First-principles data

trigonal ordered Rb₁.₅Na₀.₅RuO₄ (space group P3̄m1, no. 164), neutral missing O atom (v(O)) (2-fold site), vs. pure elements, 42 atoms/cell
functional: MACE-MPA-0 (machine-learned potential)
E_form: 2.20 eV